Simulation summary

Task: estimate the DFT-PBEsol result for Al2AsSb (P3m1).
Answer: bulk modulus K 61 GPa

Task: estimate the DFT (r2SCAN) result for monoclinic N3 Sc1 W1 (P21/m).
Answer: bulk modulus K 143 GPa

Task: estimate the hybrid DFT (HSE06) result for tetragonal Au1 Zn1 Zr2 (P4/mmm).
Answer: bulk modulus K 117 GPa

Task: estimate the PET-OMat-S (machine-learned potential) result for orthorhombic Ag2 Ta1 (Cmcm).
Answer: bulk modulus K 132 GPa

Task: estimate the MACE-MPA-0 (machine-learned potential) result for orthorhombic ordered W0.5Mo0.5Rh (Pmm2).
Answer: bulk modulus K 302 GPa

Q: What does N12 give for cubic As1 Cl3 Sr3 (Pm-3m)?
A: The bulk modulus K is 33 GPa.

Task: estimate the vdW-DF2 result for orthorhombic ordered In0.5Al0.5As0.25Sb0.75 (Pmm2).
Answer: bulk modulus K 36 GPa

Q: What does DFT-PBEsol give for Mg4ZnSe2Te3 (R3m)?
A: The bulk modulus K is 41 GPa.